Calculations on Y4Ti4Sn3Ge [I4mm] with r²SCAN (remark: doubtful) yield a volume per atom of 23.4 Å³/atom. Calculations on CdPb5S2Se4 [P1] with GGA-PBEsol yield a Debye temperature from elastic constants of 197.2 K.